Calculated properties

Sc solute at the bcc Mo Σ3 (110) twist boundary, Mo-site substitution, solute areal density 4.75 nm⁻²
functional: r2SCAN + Landauer transport
remark: this method missed its lab check on pure metals' clean boundaries; the solute hardly binds there; the solute's site lies off the boundary plane; the solute changed the boundary's structure; may not be converged
segregation-induced change in GB specific resistance: 0.389 fΩ m²
area-specific resistance: 1.15 fΩ m²
average electron reflection coefficient: 57.1 %
Landauer conductance per unit area: 0.4966 ×10¹⁵ S/m²

Ru at the Σ3 (112)[1-10] symmetric tilt grain boundary in fcc Rh, substituting for Rh, 2.83 solute atoms per nm²
functional: r2SCAN + Landauer transport
remark: this method missed its lab check on pure metals' clean boundaries; the solute hardly binds there; the solute's site lies off the boundary plane; may not be converged
segregation-induced change in GB specific resistance: 0.031 fΩ m²
area-specific resistance: 0.398 fΩ m²
average electron reflection coefficient: 47.9 %
Landauer conductance per unit area: 1.204 ×10¹⁵ S/m²

Mo impurity at the fcc Ir Σ9 (221)[1-10] symmetric tilt GB, Ir-site substitution, solute areal density 1.13 nm⁻²
functional: r2SCAN + Landauer transport
remark: this method missed its lab check on pure metals' clean boundaries; may not be converged
segregation-induced change in GB specific resistance: 0.047 fΩ m²
area-specific resistance: 0.682 fΩ m²
average electron reflection coefficient: 57.1 %
Landauer conductance per unit area: 0.8384 ×10¹⁵ S/m²

NiAl (CsCl prototype) with Al replaced by Ti at the Σ5 [001](210) STGB, segregant areal density 1.36 nm^-2
functional: PBEsol + Landauer transport
remark: the same calculation in r2SCAN missed its lab check on pure metals' clean boundaries; may not be converged
segregation-induced change in GB specific resistance: 0.084 fΩ m²
area-specific resistance: 0.866 fΩ m²
average electron reflection coefficient: 47.0 %
Landauer conductance per unit area: 0.5424 ×10¹⁵ S/m²

B in the Σ19 (331)[1-10] symmetrical tilt grain boundary of fcc Cu, interstitial segregant, 3.59 atoms/nm² of boundary
functional: PBEsol + Landauer transport
remark: the same calculation in r2SCAN missed its lab check on pure metals' clean boundaries; may not be converged
segregation-induced change in GB specific resistance: 0.038 fΩ m²
area-specific resistance: 0.290 fΩ m²
average electron reflection coefficient: 25.2 %
Landauer conductance per unit area: 0.8664 ×10¹⁵ S/m²

Ti_Si substitutional defect at the (111) twin boundary of MnP-type NiSi, segregant areal density 0.88 nm^-2
functional: PBEsol + Landauer transport
remark: the same calculation in r2SCAN missed its lab check on pure metals' clean boundaries; may not be converged
segregation-induced change in GB specific resistance: 0.11 fΩ m²
area-specific resistance: 1.58 fΩ m²
average electron reflection coefficient: 49.5 %
Landauer conductance per unit area: 0.3137 ×10¹⁵ S/m²

θ-CuAl2 (112)[1-10] STGB containing Mo substituted for Cu, segregant areal density 1.21 nm^-2
functional: PBEsol + Landauer transport
remark: the same calculation in r2SCAN missed its lab check on pure metals' clean boundaries; may include another fault beside the boundary; a lower structure may exist; may not be converged
segregation-induced change in GB specific resistance: 0.325 fΩ m²
area-specific resistance: 0.841 fΩ m²
average electron reflection coefficient: 46.4 %
Landauer conductance per unit area: 0.5514 ×10¹⁵ S/m²